## Cs2AuI [Cmcm, No. 63]
r2SCAN+D3(BJ) results
calculated Eg: 1.30 eV

## Cd2Hg2Zn3Te7 [R3m, No. 160]
HSE06 hybrid DFT results
calculated Eg: 1.01 eV

## NaCeS2 [R-3m, No. 166]
HSE03 results
maximum atom-resolved spin moment: 0.984 μB

## K3TaSe3S [Cm, No. 8]
HSEsol results
lowest q = 0 optical phonon frequency ν_opt (minus sign if imaginary): 44.49 cm^-1